Relaxed structures from a DFT study of Al(Me-amd)I2 adsorbed on Al-terminated Ni2Al3(10-11)

They can include metastable forms and reference structures, such as a clean host or a free molecule. Learned potentials proposed many of the starting structures, and made any amorphous part.

A slab (Al61C4H9I2N2Ni30), relaxed in rev-vdW-DF2 with the first 50 atoms held:
108
Lattice="11.7163 0 0 -5.5533 10.3166 0 0 0 25" pbc="T T F"
Al 5.361 1.13 6
Al 1.908 3.193 6
Al -1.546 5.256 6
Al 6.716 7.32 6
Al 3.262 9.383 6
Al 2.685 0.572 6.107
Al 8.154 1.882 6.054
Al -0.769 2.635 6.107
Al 4.7 3.946 6.054
Al 7.493 4.698 6.107
Al 1.246 6.009 6.054
Al 4.039 6.762 6.107
Al -2.208 8.072 6.054
Al 0.585 8.825 6.107
Al 6.055 10.136 6.054
Ni 9.837 0.777 7.418
Ni 6.383 2.841 7.418
Ni 2.929 4.904 7.418
Ni -0.524 6.967 7.418
Ni -3.978 9.031 7.418
Ni 7.162 0.221 7.528
Ni 3.708 2.284 7.528
Ni 0.254 4.348 7.528
Ni -3.2 6.411 7.528
Ni 5.063 8.474 7.528
Al 2.598 0.427 8.839
Al -0.856 2.49 8.839
Al 7.407 4.553 8.839
Al 3.953 6.617 8.839
Al 0.499 8.68 8.839
Al 5.391 1.179 8.892
Al 8.184 1.932 8.946
Al 1.937 3.243 8.892
Al 4.73 3.995 8.946
Al -1.517 5.306 8.892
Al 1.276 6.059 8.946
Al 6.746 7.369 8.892
Al -2.178 8.122 8.946
Al 3.292 9.433 8.892
Al 6.085 10.185 8.946
Ni 7.074 0.074 10.257
Ni 3.62 2.138 10.257
Ni 0.166 4.201 10.257
Ni -3.287 6.264 10.257
Ni 4.975 8.328 10.257
Ni 0.945 1.582 10.366
Ni 9.207 3.645 10.366
Ni 5.753 5.708 10.366
Ni 2.299 7.771 10.366
Ni -1.155 9.835 10.366
Al 6.005 10.053 11.638
Al 2.615 0.473 11.73
Al 8.098 1.804 11.674
Al -0.822 2.527 11.73
Al 1.976 3.307 11.717
Al 4.643 3.85 11.705
Al 7.415 4.575 11.71
Al 1.189 5.913 11.705
Al 3.967 6.641 11.721
Al 6.779 7.418 11.727
Al -2.25 7.986 11.674
Al 0.513 8.698 11.71
Al 3.319 9.485 11.727
Al 5.44 1.231 11.756
Al -1.495 5.374 11.756
Ni 9.863 0.876 13.197
Ni 9.13 3.478 13.155
Ni 2.978 4.985 13.193
Ni 5.659 5.553 13.175
Ni 2.207 7.615 13.175
Ni -3.904 9.1 13.197
Ni -1.265 9.688 13.155
Ni 0.808 1.352 13.259
Ni 6.429 2.983 13.341
Ni -0.421 7.075 13.341
Al 5.237 1.254 14.417
Al 1.872 3.134 14.367
Al 7.614 4.809 14.441
Al -1.378 5.206 14.417
Al 6.769 7.306 14.388
Al 0.625 8.984 14.441
Al 3.224 9.423 14.389
Al 5.859 9.808 14.392
Al 4.078 6.827 14.541
Al 2.667 0.511 14.596
Al 8.039 1.716 14.564
Al -0.814 2.591 14.596
Al -2.3 7.892 14.564
Al 4.587 3.963 14.695
Al 1.315 5.918 14.695
C 3.661 6.128 16.445
N 4.206 4.689 16.524
N 2.135 5.926 16.525
Al 2.372 3.97 16.738
I 9.506 2.176 17.013
I -2.59 9.402 17.013
H 6.197 4.939 17.291
H 1.41 7.798 17.289
H 5.484 3.318 17.477
C 5.262 4.396 17.517
H 0.322 6.401 17.477
C 1.377 6.718 17.517
H 5.284 7.128 17.459
H 3.771 8.031 17.46
C 4.193 7.018 17.553
H 4.96 4.639 18.547
H 1.735 6.569 18.547
H 3.973 6.649 18.571

A slab (Al61C4H9I2N2Ni30), relaxed in rev-vdW-DF2 with the first 50 atoms held:
108
Lattice="11.7163 0 0 -5.5533 10.3166 0 0 0 25" pbc="T T F"
Al 5.361 1.13 6
Al 1.908 3.193 6
Al -1.546 5.256 6
Al 6.716 7.32 6
Al 3.262 9.383 6
Al 2.685 0.572 6.107
Al 8.154 1.882 6.054
Al -0.769 2.635 6.107
Al 4.7 3.946 6.054
Al 7.493 4.698 6.107
Al 1.246 6.009 6.054
Al 4.039 6.762 6.107
Al -2.208 8.072 6.054
Al 0.585 8.825 6.107
Al 6.055 10.136 6.054
Ni 9.837 0.777 7.418
Ni 6.383 2.841 7.418
Ni 2.929 4.904 7.418
Ni -0.524 6.967 7.418
Ni -3.978 9.031 7.418
Ni 7.162 0.221 7.528
Ni 3.708 2.284 7.528
Ni 0.254 4.348 7.528
Ni -3.2 6.411 7.528
Ni 5.063 8.474 7.528
Al 2.598 0.427 8.839
Al -0.856 2.49 8.839
Al 7.407 4.553 8.839
Al 3.953 6.617 8.839
Al 0.499 8.68 8.839
Al 5.391 1.179 8.892
Al 8.184 1.932 8.946
Al 1.937 3.243 8.892
Al 4.73 3.995 8.946
Al -1.517 5.306 8.892
Al 1.276 6.059 8.946
Al 6.746 7.369 8.892
Al -2.178 8.122 8.946
Al 3.292 9.433 8.892
Al 6.085 10.185 8.946
Ni 7.074 0.074 10.257
Ni 3.62 2.138 10.257
Ni 0.166 4.201 10.257
Ni -3.287 6.264 10.257
Ni 4.975 8.328 10.257
Ni 0.945 1.582 10.366
Ni 9.207 3.645 10.366
Ni 5.753 5.708 10.366
Ni 2.299 7.771 10.366
Ni -1.155 9.835 10.366
Al 8.115 1.809 11.649
Al -2.248 7.978 11.649
Al 5.996 10.035 11.629
Al 2.623 0.467 11.728
Al 5.441 1.218 11.745
Al -0.831 2.523 11.735
Al 1.974 3.34 11.657
Al 4.652 3.854 11.668
Al 7.432 4.573 11.719
Al 1.189 5.935 11.672
Al 3.96 6.642 11.693
Al 0.497 8.688 11.717
Al -1.494 5.344 11.815
Al 6.777 7.4 11.757
Al 3.307 9.469 11.787
Ni 0.822 1.341 13.131
Ni 9.135 3.448 13.249
Ni 3.021 5.017 13.196
Ni 5.663 5.544 13.168
Ni 2.176 7.597 13.232
Ni -3.933 9.081 13.223
Ni -1.293 9.674 13.204
Ni 9.871 0.867 13.293
Ni 6.391 2.951 13.275
Ni -0.436 7.023 13.31
Al 2.108 3.055 14.192
Al 5.136 1.251 14.39
Al 7.905 1.583 14.399
Al -2.328 7.836 14.423
Al 0.601 8.971 14.45
Al 5.908 9.865 14.42
Al -0.657 2.646 14.537
Al 7.518 4.724 14.471
Al 4.076 6.814 14.457
Al 6.739 7.286 14.458
Al 3.252 9.365 14.496
Al 2.573 0.486 14.613
Al 4.607 3.896 14.637
Al -1.596 5.275 14.595
Al 1.173 5.712 14.557
C -0.763 4.767 16.446
N -0.545 3.243 16.469
Al 1.413 3.465 16.536
N 0.685 5.292 16.48
H 9.224 2.555 17.038
H 0.397 7.324 17.095
I 1.901 0.542 17.3
H 10.562 1.399 17.27
C 10.282 2.459 17.346
H 2.038 6.663 17.314
I 4.164 4.244 17.377
C 0.967 6.423 17.384
H -2.596 4.839 17.587
C -1.58 5.256 17.628
H -1.691 6.349 17.585
H -1.356 2.757 18.402
H 0.741 6.192 18.436
H -1.139 4.995 18.608
